Hf on Al's site in wurtzite AlN [P63mc] (charge 0, spin 1/2, about Cs symmetry) was studied in r²SCAN on HSE06 geometries, where its net unpaired spin on all aluminum atoms combined equals 0.35 electrons, its net unpaired spin on all hafnium atoms combined equals 0.32 electrons and its net unpaired spin on all nitrogen atoms combined equals 0.34 electrons.